Calculated properties

compound  space group  measured  functional  remark  result
tetragonal NbPO5  P4/nmm  -  MACE-MPA-0 (machine-learned potential)  -  G_VRH 53.59 GPa; modulus of elasticity (Hill average) 134.8 GPa; elastic constant C11 255.4 GPa; elastic constant C12 69.69 GPa; elastic constant C13 41.86 GPa; elastic constant C33 104.3 GPa
MgCdZnO3  P3m1  -  PBE  -  G_VRH 58.02 GPa; modulus of elasticity (Hill average) 153.5 GPa; elastic constant C11 228.4 GPa; elastic constant C12 106.1 GPa; elastic constant C13 91.71 GPa
cubic ordered Sn0.125Si0.875  P-43m  -  PET-OMAD-S (machine-learned potential)  -  G_VRH 41.31 GPa; modulus of elasticity (Hill average) 105.7 GPa; mixing energy relative to Si and Sn in the Fd-3m structure 69.53 meV per atom
tetragonal Li2MnCoAs2  P-4m2  -  PET-OMat-S (machine-learned potential)  -  G_VRH 34.39 GPa; modulus of elasticity (Hill average) 86.92 GPa; elastic constant C11 122.3 GPa; elastic constant C12 44.81 GPa; elastic constant C13 32.04 GPa; elastic constant C33 95.87 GPa
monoclinic Zr3NbMoWN6  Cm  -  MACE-MPA-0 (machine-learned potential)  -  G_VRH 105.2 GPa; modulus of elasticity (Hill average) 280.0 GPa; ω_max(Γ) of the simulation cell 518.9 cm-1; mixing energy relative to Zr3NbMo2N6 and Zr3NbW2N6 in the Cm structure 7.887 meV per atom; Poisson's ratio (Voigt–Reuss–Hill average) 0.330; longitudinal wave velocity of the polycrystalline aggregate 6.891 km s⁻¹
orthorhombic Fe4Pt5Ni7  Cmm2  -  PET-OMat-S (machine-learned potential)  -  G_VRH 91.55 GPa; modulus of elasticity (Hill average) 224.5 GPa
ilmenite-type LiTaO3  -  LiTaO3 (R3c): Young's modulus = 200 GPa (approximate value); LiTaO3 (trigonal, R3c): shear modulus = 92.02 GPa (298 K, Hill average of single-crystal elastic constants)  vdW-DF2  -  G_VRH 28.26 GPa; modulus of elasticity (Hill average) 76.01 GPa; elastic constant C11 212.7 GPa; elastic constant C12 98.74 GPa; elastic constant C13 16.84 GPa; elastic constant C33 114.4 GPa
cubic B4AsN3  P-43m  -  GFN1-xTB (tight binding)  -  G_VRH 216.8 GPa; modulus of elasticity (Hill average) 517.0 GPa; mixing energy relative to BAs and BN in the F-43m structure 572.0 meV per atom; Poisson's ratio (Voigt–Reuss–Hill average) 0.192; Vickers hardness (empirical model) 32.74 GPa; longitudinal wave velocity of the polycrystalline aggregate 11.51 km s⁻¹
tetragonal MoFePt2  P4/mmm  -  MACE-MPA-0 (machine-learned potential)  -  G_VRH 121.5 GPa; modulus of elasticity (Hill average) 314.1 GPa; elastic constant C11 444.7 GPa; elastic constant C12 136.2 GPa; elastic constant C13 173.3 GPa; elastic constant C33 411.7 GPa
monoclinic ordered LiGaSe1.5S0.5  Cm  -  PET-OMAD-S (machine-learned potential)  -  G_VRH 15.64 GPa; modulus of elasticity (Hill average) 41.16 GPa; ω_max(Γ) of the simulation cell 460.9 cm-1; mixing energy relative to LiGaS2 and LiGaSe2 in the R3m structure 28.16 meV per atom; Poisson's ratio (Voigt–Reuss–Hill average) 0.316; longitudinal wave velocity of the polycrystalline aggregate 3.821 km s⁻¹
ZnSiCS  R3m  -  PET-OMat-S (machine-learned potential)  -  G_VRH 87.38 GPa; modulus of elasticity (Hill average) 212.4 GPa; elastic constant C11 249.1 GPa; elastic constant C12 54.66 GPa; elastic constant C13 48.80 GPa; elastic constant C33 324.2 GPa
hexagonal TiNb4AlC2  P-6m2  -  PET-OMAD-S (machine-learned potential)  -  G_VRH 78.39 GPa; modulus of elasticity (Hill average) 201.8 GPa; elastic constant C11 279.8 GPa; elastic constant C12 105.6 GPa; elastic constant C13 90.14 GPa; elastic constant C33 289.2 GPa
orthorhombic CaZrTe3  Pnma  -  PET-MAD-S 1.6 (machine-learned potential)  -  G_VRH 20.53 GPa; modulus of elasticity (Hill average) 53.26 GPa; ω_max(Γ) of the simulation cell 215.7 cm-1
rhombohedral ordered CeP0.5As0.5  R-3m  -  MACE-MPA-0 (machine-learned potential)  -  G_VRH 45.99 GPa; modulus of elasticity (Hill average) 111.7 GPa; elastic constant C11 123.1 GPa; elastic constant C12 28.33 GPa; elastic constant C13 44.03 GPa; elastic constant C33 106.3 GPa
chlorargyrite (AgCl)  -  shear modulus = 8.1 GPa (rock salt, 300 K, Hill average of single-crystal constants, ultrasonic pulse), Young's modulus = 19.99 GPa (single crystal), C11 = 60 GPa (NaCl structure), C12 = 36.2 GPa (NaCl type, single crystal, 298 K), C44 = 6.25 GPa (single crystal, 293 K, ultrasonic), Poisson's ratio = 0.41 (cerargyrite)  PBE  -  G_VRH 6.77 GPa; modulus of elasticity (Hill average) 19.29 GPa; elastic constant C11 52.67 GPa; elastic constant C12 37.05 GPa; elastic constant C44 6.16 GPa; Poisson's ratio (Voigt–Reuss–Hill average) 0.424
tetragonal ordered Ga0.8Al0.1In0.1As  P-4  -  GFN1-xTB (tight binding)  -  G_VRH 25.85 GPa; modulus of elasticity (Hill average) 67.55 GPa; ω_max(Γ) of the simulation cell 312.0 cm-1; mixing energy relative to Ga4AlAs5 and Ga4InAs5 in the I-4 structure -5.030 meV per atom
GeSi3C3Sn  Cm  -  MACE-MPA-0 (machine-learned potential)  -  G_VRH 54.41 GPa; modulus of elasticity (Hill average) 142.2 GPa; Poisson's ratio (Voigt–Reuss–Hill average) 0.307; Vickers hardness (empirical model) 8.216 GPa
D03 Ta3W  Fm-3m  -  EAM (force field)  -  G_VRH 82.61 GPa; modulus of elasticity (Hill average) 220.1 GPa; mixing energy relative to Ta and W in the Im-3m structure -16.44 meV per atom; Poisson's ratio (Voigt–Reuss–Hill average) 0.332; longitudinal wave velocity of the polycrystalline aggregate 4.344 km s⁻¹; speed of sound (shear waves, polycrystal) 2.179 km s⁻¹
tetragonal ordered PbTe0.5S0.5  P4/mmm  -  r2SCAN  -  G_VRH 28.28 GPa; modulus of elasticity (Hill average) 71.33 GPa; mixing energy relative to PbS and PbTe in the Fm-3m structure 93.46 meV per atom; Poisson's ratio (Voigt–Reuss–Hill average) 0.261; longitudinal wave velocity of the polycrystalline aggregate 3.370 km s⁻¹; speed of sound (shear waves, polycrystal) 1.915 km s⁻¹
monoclinic Cs2BiSbO4  C2  -  MACE-MPA-0+D3(BJ) (machine-learned potential)  doubtful: it relaxed to a cell whose proportions differ from the given one's by over 8%  G_VRH 12.83 GPa; modulus of elasticity (Hill average) 32.87 GPa
NiIn2  I4/mcm  -  SevenNet-l3i5 (machine-learned potential)  -  G_VRH 22.76 GPa; modulus of elasticity (Hill average) 62.46 GPa; elastic constant C11 117.3 GPa; elastic constant C12 70.21 GPa; elastic constant C13 61.09 GPa; elastic constant C33 115.0 GPa
tetragonal PbSiGe2  I-42d  -  PET-OMAD-S (machine-learned potential)  -  G_VRH 26.91 GPa; modulus of elasticity (Hill average) 69.43 GPa; elastic constant C11 80.39 GPa; elastic constant C12 42.08 GPa; elastic constant C13 42.84 GPa; elastic constant C33 79.55 GPa
monoclinic SiGeN2O  P21  -  r2SCAN  -  G_VRH 81.69 GPa; modulus of elasticity (Hill average) 193.9 GPa; mixing energy relative to Si2N2O and Ge2N2O in the Cmc21 structure 2.674 meV per atom; Poisson's ratio (Voigt–Reuss–Hill average) 0.186; longitudinal wave velocity of the polycrystalline aggregate 7.511 km s⁻¹; speed of sound (shear waves, polycrystal) 4.663 km s⁻¹
tetragonal ordered Sn0.75Si0.25  P-4m2  -  PET-OMAD-S (machine-learned potential)  -  G_VRH 20.45 GPa; modulus of elasticity (Hill average) 53.62 GPa; mixing energy relative to Si and Sn in the Fd-3m structure 96.58 meV per atom